We ran LAK on r2SCAN geometries on an O atom (bonded to 1 In, 2 Ga and 1 Zn at 1.89 to 2.23 Å) in a-InGaZnO4 cooled at a rate of 3 × 10¹² K/s (no defects, quench #3) (remark: such values missed their lab check; a learned potential made the glass) and found that its ¹⁷O C_Q is -2.74 MHz.